Computed values

When the Ge dangling bond backed by Si_2Ge, with added Cl, in the interface region of SiO<sub>2</sub> on a strain-relaxed Si<sub>0.5</sub>Ge<sub>0.5</sub>(001) substrate (0.9 Å from interface 1 on the Si<sub>0.5</sub>Ge<sub>0.5</sub> side) is calculated with DFT-r2SCAN (remark: one site in one model; the site was built around H, so may be tight; a lower structure may be missing; not checked against measurements), the detachment energy of chlorine as a free atom, with the charge state staying at 0 is 3.50 eV, the energy cost of removing the bound Cl as a free atom with the Fermi energy at the valence band edge E<sub>v</sub> of Si<sub>0.5</sub>Ge<sub>0.5</sub> is 3.50 eV, the binding energy relative to an isolated Cl atom with the Fermi level at midgap of Si<sub>0.5</sub>Ge<sub>0.5</sub> (positive = bound) is 3.29 eV and the energy cost of removing the bound Cl as a free atom with E<sub>F</sub> at the conduction band edge of Si<sub>0.5</sub>Ge<sub>0.5</sub> is 3.00 eV.